Calculated properties

compound, system, method, Sn-Cl distance (breaking bond) [Å], Sn-Cl Mayer bond order (breaking bond), Al-C distance (breaking bond) [Å], Al-C Mayer bond order (breaking bond), Sn-C distance (forming bond) [Å], Sn-C Mayer bond order (forming bond)
the transition state of the gas-phase ligand exchange Sn(CH3)3Cl + Al(CH3)3 → Sn(CH3)4 + Al(CH3)2Cl, singlet path, ωB97X-D3(BJ), 2.67, 0.45, 2.05, 0.75, 2.68, 0.34